formula, case, functional, remark, result
"hydroxylated monoclinic ZrO2(-111), with 4.5 bridging OH per nm²", "reaction O-H* + Zr(MeCp)2Me(OMe) → O-Zr(MeCp)2(OMe)* + CH4 (first ligand exchange), in-plane supercell area of 1.33 nm²", HSE06-D3(BJ)//r2SCAN+rVV10, not checked against measurements, energy of reaction ΔE_r (reactants and products both separated) -2.98 eV; energy of the separated products relative to the separated reactants for the best site identified -3.27 eV; reaction energy from isolated reactants to adsorbed products (before desorption) -3.31 eV; ΔE for desorption of the volatile product 0.33 eV
monoclinic Ga2O3, "V(Ga)–N(O) pair, CN(Ga site) = 4 O at 1.84 Å on average, CN(O site) = 3 Ga at 1.87 Å on average, total moment 1 μ_B in the -1 charge state and 0 μ_B in the -2 charge state, using the metastable structure of the -1 charge state", DD-r2SCAN, "one charge is never the lowest (negative U); the host also self-traps holes; such barriers missed their lab check, and real ones can be far lower", "ΔE_b for h⁺ capture (Marcus), initial charge state -2 0.24 eV"
4H-SiC, "Al(C) defect, 4H, h-site C, charge +3, 2 unpaired electrons, Al off-site, interstitial-plus-vacancy-like, no free-carrier scattering, 1×10²⁰ cm⁻³, 300 K, RTA", r2SCAN + T-matrix and Boltzmann transport, this method missed its lab check on dopants that give free carriers; the defect's scattering is probably a little low; leaves out scattering by the defect's spin or reorientation, phonon frequency at 50% cumulative lattice thermal conductivity 2.4 THz; phonon mean free path (MFP) at which cumulative κ reaches 50% of the total 1800 nm
SiO2/Si3N4 interface, "Si atom (bonded to 2 O at 1.64 to 1.65 Å, 1 N at 1.70 Å and 1 Si at 2.38 Å; 1.5 Å from the defect's centre; 0.4 Å into the amorphous SiO2 from the interface) at an O vacancy (charge -1; spin moment 1 μB; 0.4 Å into the amorphous SiO2 from the interface) in a stack", PBEsol ΔSCF on HSE06 geometries, atoms' shifts narrowly missed their lab check; one small model of the interface; the mean of any spin-split line; the carrier is trapped on other atoms nearby; the frozen core made Si's shifts 12% too large in test molecules, Si 2p core-level shift (CLS) referenced to the same atom in the defect-free cell -1.39 eV
interstitial hydrogen in amorphous indium silicon zinc oxide (In:Si:Zn = 3:1:2), "E_F = E_CBM, μ = ½E(H2)", DD-PBE0, a learned potential made the glass; not checked against measurements, "standard deviation over samples of the formation energy at the most stable site, charge +1 0.11 eV; σ(E_f) across samples (lowest-energy site, q = -1, only the hydride for q = -1) 0.25 eV"
the aqueous cleavage of the Ge-Ge bond of Ge(OGeH3)3-GeH3 (a cluster model of germanium under its native oxide) by F⁻, "3 further explicit waters, etchant at 1 mol/L, associative path", LC-ωPBE-D3(BJ)/SMD//B3LYP-D4, "this method missed its lab check; the change with temperature is unreliable; rough, as its top isn't a saddle; ωB97M-V's barriers for Ge and SiGe are far above those from measured etch rates", log10 of the Eyring rate constant per bond (s⁻¹) at 80 °C and 1 M etchant -11.8
"a single Sb adatom on bare cubic TaN(100), distorted", -, r2SCAN+rVV10, "not checked against measurements; the slab's magnetism may be an artefact; a soft, vacancy-free slab, unlike the real crystal", "E_ads (vs. isolated atom, negative = bound) -3.067 eV"
interstitial B at the coincidence interface of Al-terminated θ-CuAl2(001) with Ti(0001), "Γ = 1/1.08 atoms/nm², 3:15 interface supercell, twisted by 15°, Ti lattice strained 0.1% and -3.6%", DFT-r2SCAN, "not checked against measurements; an idealized interface, with no sites tried inside the Ti; the partner has distorted; may depend strongly on the coverage; the host has moments that may be an artifact; the interface was relaxed in a higher electronic state; a lower, rearranged form isn't counted; the conductor would break within itself first; the fracture surfaces are metastable", "E_seg,FS (interstitial site in bulk CuAl2, solute on the CuAl2 fracture surface, negative if favourable) -0.12 eV"
2H-AlN, "Mg(Al)–Mg(Al) pair, most stable geometry for each charge state", DD-r2SCAN, not checked against measurements, "lowest principal value of the defect elastic dipole, q = -1, Fermi energy at the valence-band maximum (expansion positive) 2.4 eV; middle eigenvalue of the elastic dipole tensor, charge state -1, E_F at the valence band maximum (positive for lattice expansion) 20.2 eV; highest principal component of the elastic dipole tensor, P_max (charge state -1, Fermi level at the valence band maximum, positive for expansion of the host) 20.6 eV"
gaseous C7F8, name: octafluorotoluene, G0W0@ωB97X-D3(BJ)//ωB97X-D3(BJ), -, "E_B of occupied level 13 (numbered from the HOMO, degenerate levels grouped) 19.4 eV"
gas-phase dissociative ionization e⁻ + MnCp(C2Me2)(CO) → MnCp(C2Me2)⁺ + CO + 2 e⁻, C2Me2: 2-butyne, PBE0-D3(BJ)//ωB97X-D3(BJ), not checked against measurements; a ground state's spin is unsure, thermochemical reaction threshold ΔE(0 K) 6.47 eV
"initially bare TiN(100), after adding 8.4 O per nm²", "one impact of a neutral 25 eV Ar atom, normal incidence, impact parameter 1.91 Å to O (0.2 Å above the top) and 0.89 Å to N (2.0 Å below the top), slab at 0 K, at the instant of peak force on the projectile", RPBE on r2SCAN geometries, "not checked against measurements; one trajectory, not a mean", "E_pot − E_pot(slab at rest, projectile at ∞) 15.36 eV"